Calculated properties

Task: estimate the RPBE//rev-vdW-DF2 result for TiCpCl3 adsorbed on Al-terminated Al3Ti(110) precovered with 7.1 CH3 per nm² (lateral cell area: 1.4 nm²) (remark: the same calculation in rev-vdW-DF2 missed its lab check on clean surfaces; an adsorbed state may be short-lived; the layer has a lower arrangement that the search missed; the layer is metastable).
Answer: adsorption energy (negative values indicate binding) 0.15 eV

Task: estimate the RPBE//r²SCAN+rVV10 result for the reaction WF6 → WF5* + F* (dissociative adsorption) on bare amorphous InGaZnO4 (1.16 nm² cell) (remark: not checked against measurements; a surface atom is also pulled from its site; one patch of a glass that a learned potential made).
Answer: ΔE_rxn relative to the separated reactants, best site found -1.44 eV

Task: estimate the RPBE//rev-vdW-DF2 result for (CH3)3CNH2 adsorbed on the Ru(0001) surface precovered with 7.9 × 10^14 NH/cm² (lateral cell area: 1.02 nm²) (remark: the same calculation in rev-vdW-DF2 missed its lab check on clean surfaces; the layer rearranges into a higher form than its reference, and a lower one may exist).
Answer: adsorption energy (negative values indicate binding) 0.74 eV and adsorption energy difference from the bare surface (positive if weaker) 1.05 eV

Task: estimate the r2SCAN result for the recoil ejection of Cl from the surface of a-HfO2 carrying 6.7 OH nm⁻², 5.0 nm⁻² of which were then replaced by Cl (1.19 nm² slab at 0 K, Cl launched along the outward normal from 2.01 Å below the top atom, 3 bonds to substrate Hf) (remark: a learned potential made the glass).
Answer: mean d_Cl-Hf to the surface prior to the kick 2.75 angstrom, QTAIM charge of the kicked Cl atom prior to the kick -0.68 e and mean Bader charge ⟨q_Hf⟩ of its bonding partners before the recoil 2.56 e

Task: estimate the PBEsol result for the solute Mn on the (111) surface of Rh (space group Fm-3m) (unreconstructed, with the B step (close-packed, with a triangular microfacet), on the vicinal (332) surface with terraces 12.3 Å wide, one Mn per 8.0 Å of step, with Mn in place of a top-layer Rh atom in the terrace's middle) (remark: converged only to about 0.04 eV).
Answer: ΔΦ relative to the clean surface 0.06 eV

Q: What does binary-encounter-Bethe (BEB) theory on G0W0 levels//ωB97X-D3(BJ) give for gaseous Ru(NMe2) (name: (dimethylamido)ruthenium) (remark: not checked against measurements)?
A: The electron collisional ionisation rate coefficient in a Maxwellian plasma with kT_e = 2 eV is 2.1e-15 m³/s, the electron collisional ionisation rate coefficient in a Maxwellian plasma with kT_e = 3 eV is 9.9e-15 m³/s, the electron collisional ionisation rate coefficient in a Maxwellian plasma with kT_e = 5 eV is 4.2e-14 m³/s and the electron collisional ionisation rate coefficient in a Maxwellian plasma with kT_e = 10 eV is 1.6e-13 m³/s.

Q: What does r2SCAN give for a Ga atom (neighbours O at 1.85, 1.85 and 1.87 Å; H at 1.54 Å; nearest metal Ga at 3.04 Å; 1.54 Å from the defect) at an O vacancy holding one H (charge -1; as H on metal; the missing O was bonded to 1 In and 2 Ga; nearest metals Ga at 1.6 Å, Ga at 2.0 Å, In at 2.2 Å, Ga at 3.3 Å and Ga at 3.3 Å) in amorphous In-Ga oxide (In:Ga = 1:5) (remark: such values missed their lab check; a learned potential made the glass; metals trap two of the electrons, and in HSE06 such forms are almost never as stable as charge +1)?
A: The gallium-71 quadrupolar coupling C_Q is -22.0 MHz and the EFG tensor asymmetry is 0.41.

Task: estimate the PBEsol on HSE06 geometries result for sulfur on a lattice site in diamond (C) (charge +1, spin 1/2, about C3v symmetry, nucleus: S with 4 C at 1.69 to 1.82 Å, part of the defect and with the most spin).
Answer: CQ(³³S) 17.0 MHz and net unpaired spin inside the atomic Voronoi polyhedron 0.335 electrons

Task: estimate the rev-vdW-DF2//r²SCAN+rVV10 result for a neutral N atom on Si's site in adsorbate-free As-terminated Si(001) surface with 2×1 periodicity (lateral cell area of 2.36 nm²) (remark: r2SCAN+rVV10 missed its lab check; includes a rearrangement of the surface; the dopant has lost some of that site's bonds).
Answer: E(layer 3, between dimer rows) − E(layer 9) 0.25 eV

Task: estimate the r²SCAN+rVV10 result for a shorted capacitor of wurtzite ZnO (0001) between Zr(0001) electrodes (8 cation planes thick, hcp Zr strained to fit the film, single domain) (remark: not checked against measurements; an interface reacted; a band edge is near the Fermi level in r2SCAN+rVV10, so carriers may spill into the film).
Answer: Pz(mid-film structure) − Pz(layered hexagonal) at zero field 84.9 μC/cm²

Task: estimate the rev-vdW-DF2 result for an ordered monolayer of the carboxylic acid C7H6O2 (R-COOH → RCOO* + H*, R = phenyl, H* on a surface anion) on pristine GaN(10-10) (remark: this kind of calculation missed its lab check).
Answer: surface coverage that minimizes the energy per molecule (out of 2.43, 3.04 and 4.06) 3.04 molecules/nm²

Q: What does PBEsol ΔSCF on r²SCAN+rVV10 geometries give for an N atom (in C4H12HfN2; bonded to 2 C and Hf, and to Zr of the surface; one of 2 alike) of the adsorbed product of the step Hf(NMe2)3* → Hf(NMe2)2* + NMe2* (earlier: Hf(NMe2)4 dissociates at its bond to NMe2) on clean m-ZrO2(-111) (adsorbate coverage of 0.75 per nm²) (remark: its lab check passed, but had no case like this; the product may have lower forms)?
A: The N 1s binding energy (referenced to the vacuum level of the adsorbate-free surface, calibrated to one measured line) is 403.53 eV.